{"compound": "antipolar orthorhombic (Pbca) ZrO2 with Sr on 6.25% of the cation sites and Mo on 6.25% of the cation sites", "system": "stress-free, one quasi-random Zr28Sr2Mo2O64 cell", "method": "HSE06 on r²SCAN+rVV10 geometries", "remark": "not checked against measurements", "calculated band gap (counting any defect levels) [eV]": 3.1}
{"compound": "charge-compensated Mg-doped tetragonal Hf₀.₅Zr₀.₅O₂ (P42/nmc) with Mg on 6.25% of cation sites and vacancies on 3.12% of O sites", "system": "Hf₁₅Zr₁₅Mg₂O₆₂ SQS supercell, one configuration, matched to the polar phase's (001) plane at 0% biaxial strain, own lowest-energy orientation", "method": "r²SCAN", "remark": "not checked against measurements", "calculated band gap (counting any defect levels) [eV]": 4.6}
{"compound": "polar o-Hf₀.₂₅Zr₀.₇₅O₂ with 3.12% of the cations replaced by Mg and 1.56% of the O sites left vacant as compensation", "system": "fully relaxed Zr₂₄Hf₇MgO₆₃ supercell, one special quasi-random structure", "method": "HSE06", "remark": "not checked against measurements", "calculated band gap (counting any defect levels) [eV]": 5.2}
{"compound": "R-type (parallel) bilayer GaS with the stacking sequence AbbA BccB", "system": "1 GPa out-of-plane compression, bottom-to-top site notation, anions capitalized", "method": "optB86b-vdW", "remark": "not checked against measurements", "calculated band gap [eV]": 2.0}
{"compound": "polar o-ZrO₂ with 6.25% of the cations replaced by Tb and 1.56% of the O sites left vacant as compensation", "system": "zero stress, single Zr₃₀Tb₂O₆₃ SQS, lowest-energy unconstrained switching path found, 32 f.u. reversed", "method": "HSE06 on r²SCAN+rVV10 geometries", "remark": "4f levels left out", "calculated band gap (at the transition state) [eV]": 5.4}
{"compound": "layered hexagonal (held flat) Al0.75Sc0.25N with Si on 6.25% of the cation sites and compensating vacancies on 2.08% of the cation sites", "system": "clamped to the wurtzite phase's (0001) plane at -2% biaxial strain, one quasi-random Al32Sc12Si3N48 cell", "method": "HSE06 on r²SCAN+rVV10 geometries", "remark": "this method missed its lab check", "calculated band gap (counting any defect levels) [eV]": 3.2}
{"compound": "substoichiometric polar Pca2_1 ZrO₂ with uncompensated oxygen vacancies occupying 3.12% of the O sublattice", "system": "Zr₃₂O₆₂ cell, energetically most favorable orientation of this phase when held to the polar phase's (001) plane at -2% equibiaxial strain", "method": "GGA-PBEsol", "remark": "not checked against measurements", "calculated band gap (counting any defect levels) [eV]": 1.2}
{"compound": "polar o-ZrO₂ with 6.25% of the cations replaced by Lu and 1.56% of the O sites left vacant as compensation", "system": "Zr₃₀Lu₂O₆₃ SQS supercell, one configuration, matched to the polar phase's (001) plane at -2% biaxial strain, own lowest-energy orientation", "method": "r²SCAN+rVV10", "remark": "not checked against measurements", "calculated band gap (counting any defect levels) [eV]": 3.7}
{"compound": "an antiparallel bilayer of CdI2-type ZnBr2 on ZrS2 in AbC BaC stacking", "system": "sites lettered from the bottom, anions in capitals, strained to a common lattice", "method": "rev-vdW-DF2 with spin-orbit coupling", "remark": "not checked against measurements", "calculated band gap [eV]": 1.2}
{"compound": "polar o-Hf₀.₅Zr₀.₅O₂ with 3.12% of the cations replaced by Sr and 1.56% of the O sites left vacant as compensation", "system": "-2% biaxially strained (111) film, disorder represented by a single Zr₁₆Hf₁₅SrO₆₃ SQS, concerted polarization flip via Pbcm as the oxygens pass between cations from one side of their plane to the other", "method": "HSE06 on r²SCAN+rVV10 geometries", "calculated band gap (at the transition state) [eV]": 5.0}
{"compound": "polar o-HfO₂ with 6.25% of the cations replaced by Y and 1.56% of the O sites left vacant as compensation", "system": "Hf₃₀Y₂O₆₃ SQS supercell, one configuration, matched to the polar phase's (001) plane at -2% biaxial strain, own lowest-energy orientation", "method": "GGA-PBEsol", "remark": "not checked against measurements", "calculated band gap (counting any defect levels) [eV]": 3.5}
{"compound": "wurtzite AlN with Ca on 6.25% of the cation sites and compensating vacancies on 2.08% of the N sites", "system": "stress-free, one quasi-random Al45Ca3N47 cell", "method": "HSE06 on r²SCAN+rVV10 geometries", "remark": "this method missed its lab check", "calculated band gap (counting any defect levels) [eV]": 2.7}
{"compound": "antiparallel bilayer of H-WTe2 on GaS in AbbA BaB stacking", "system": "stacking listed bottom to top, anions in uppercase, layers strained to a common in-plane lattice constant", "method": "optB86b-vdW", "remark": "not checked against measurements", "calculated band gap [eV]": 1.0}